First-principles data

RPBE ΔSCF on r2SCAN+rVV10 geometries run on pristine Co(0001), surface Co atom (bonded to 9 Co, and to O of the adsorbate; 0.1 Å above the adsorbate-free surface's top heavy atom; one of 3 alike) beside the adsorbed product of the step MoO2Cl2 → MoO2Cl* + Cl*, coverage 1.19 per nm² (remark: its lab check passed, but had no case like this; the product may have lower forms; about the mean of a spin-split line) finished: core-level Co 2p3/2 binding-energy shift (relative to the substrate's own line) = -0.18 eV